Calculated properties

monoclinic LiSc(CN2)2 (C2/m, no. 12) by PBEsol => cell volume per atom 11 Å³/atom